Simulation summary

molybdenum phosphide (P3m1, No. 156), sodium incorporated on the molybdenum sublattice, sublattice concentration 1/18 | r2SCAN | lattice constant a: 3.254 Å | lattice constant c: 3.189 Å | mean distance from the doped site to its 6 nearest neighbours: 2.554 Å | change in volume per atom: 1.390 %
NbCuAl2 (P4/mmm, No. 123), cobalt incorporated on the copper sublattice, sublattice concentration 1/8 | r2SCAN | lattice constant a: 3.952 Å | lattice constant c: 3.776 Å | mean distance from the doped site to its 12 nearest neighbours: 2.739 Å | change in volume per atom: -0.123 %
La2C2N4O (C2/c), Sr substituting for La, 1 in 8 | r2SCAN | lattice constant a: 13.53 Å | lattice constant b: 6.280 Å | lattice constant c: 6.132 Å | mean distance from the doped site to its 8 nearest neighbours: 2.719 Å | change in volume per atom: 0.715 %
GdTaO4 (P2/c), Ru substituting for Ta, 1 in 4 | PBEsol | lattice constant a: 5.139 Å | lattice constant b: 5.477 Å | lattice constant c: 5.337 Å | mean distance from the doped site to its 6 nearest neighbours: 1.973 Å | change in volume per atom: -0.203 %
lanthanum stannate pyrochlore, hafnium incorporated on the tin sublattice, sublattice concentration 1/8 | r2SCAN | lattice constant a: 10.73 Å | mean distance from the doped site to its 6 nearest neighbours: 2.091 Å | change in volume per atom: 0.183 %
Hf2Zr2Ti3N7 (R3m, No. 160), oxygen incorporated on the nitrogen sublattice (site 2 of 7), with 14.3% oxygen | r2SCAN | lattice constant a: 3.124 Å | lattice constant c: 54.01 Å | mean distance from the doped site to its 6 nearest neighbours: 2.276 Å | change in volume per atom: 0.135 %
alpha-CaB2H8 (Fddd, No. 70) | HSE06 | lattice constant a: 7.427 Å | lattice constant b: 8.731 Å | lattice constant c: 13.07 Å
Mo4S3Se2Te3 (Pm) | r2SCAN+rVV10 | lattice constant a: 5.754 Å | lattice constant b: 3.343 Å | lattice constant c: 13.54 Å
tin monosulfide, ultrathin sheet | PBEsol | lattice constant a: 4.042 Å | lattice constant b: 5.733 Å | mean distance to the nearest neighbour: 2.553 Å | height between the outermost atoms: 2.848 Å | mean distance from Sn to its 3 nearest neighbours: 2.710 Å
In5GaAs5Sb (Cm), S substituting for As (site 1 of 5), 1 in 15 | r2SCAN | lattice constant a: 15.99 Å | lattice constant b: 4.329 Å | lattice constant c: 10.29 Å | mean distance from the doped site to its 4 nearest neighbours: 2.636 Å | change in volume per atom: 0.417 %
V7Pt (Im-3m, No. 229) | r2SCAN | lattice constant a: 5.976 Å
epsilon-dititanium nitride | r2SCAN | lattice constant a: 4.943 Å | lattice constant c: 3.028 Å | density: 4.927 g/cm³ | mean distance to the nearest neighbour: 2.075 Å | shortest distance between two atoms: 2.075 Å; vs measured: a = 4.943, c = 3.036 Å (anti-rutile type, 298 K), density 4.91 g/cm³ (X-ray density)
Y5Ge3 (P63/mcm, No. 193), lithium incorporated on the germanium sublattice, with 16.7% lithium | r2SCAN | lattice constant a: 8.547 Å | lattice constant c: 6.454 Å | mean distance from the doped site to its 11 nearest neighbours: 3.276 Å | change in volume per atom: 2.069 %
WSi2C3 (P3m1), P substituting for C (next to 4 Si), 1 in 12 | r2SCAN | lattice constant a: 3.137 Å | lattice constant c: 8.225 Å | mean distance from the doped site to its 4 nearest neighbours: 2.190 Å | change in volume per atom: 4.281 %
Cd3ZnSe4 (P-43m, No. 215) | r2SCAN | lattice constant a: 6.018 Å
Ag3TaSe2Te2 (Cmm2, No. 35) | r2SCAN | lattice constant a: 8.692 Å | lattice constant b: 9.234 Å | lattice constant c: 6.325 Å
Mn2Pt9Sn (P4/mmm, No. 123) | r2SCAN | lattice constant a: 3.952 Å | lattice constant c: 11.84 Å
LaPd8Ni4 (I4/mmm, No. 139) | r2SCAN | lattice constant a: 8.828 Å | lattice constant c: 5.010 Å
LaPt4CuGa2 (R-3m, No. 166), zinc incorporated on the gallium sublattice, with 25% zinc | r2SCAN | lattice constant a: 4.253 Å | lattice constant c: 26.63 Å | mean distance from the doped site to its 7 nearest neighbours: 2.616 Å | change in volume per atom: -0.319 %
rhombohedral Bi2Te3 (R-3m) | r2SCAN+D3(BJ) | lattice constant a: 4.393 Å | lattice constant c: 31.61 Å; vs measured: a = 4.383, c = 30.487 Å (293 K, maximum-melting composition, slightly Bi-rich)
Cd4ZnS5, slab cut parallel to the (010) plane, around 10 Å thick, {110} surface in the parent cubic setting | PBEsol | lattice constant a: 4.040 Å | lattice constant b: 5.744 Å | mean distance to the nearest neighbour: 2.417 Å | height between the outermost atoms: 8.464 Å
Sc5In3N8 (P2/m, No. 10), titanium incorporated on the scandium sublattice (site 3 of 4), sublattice concentration 1/10 | r2SCAN | lattice constant a: 6.400 Å | lattice constant b: 3.228 Å | lattice constant c: 9.096 Å | mean distance from the doped site to its 6 nearest neighbours: 2.205 Å | change in volume per atom: -0.836 %
indium(I) selenide, slab cut parallel to the (001) plane, ≈9-Å-thick layer | PBEsol | lattice constant a: 4.070 Å | lattice constant b: 12.73 Å | mean distance to the nearest neighbour: 2.827 Å | height between the outermost atoms: 6.397 Å
BaRhAl6 (P4/mmm, No. 123) | r2SCAN | lattice constant a: 4.368 Å | lattice constant c: 8.588 Å